Calculated properties

Formula  Space group  Case  Theory  ΔE_sub [eV]
Ga3Ir4TaCa2  C222  Hg_Ga defect (4-fold site), 1 in 9  vdW-DF2  2.14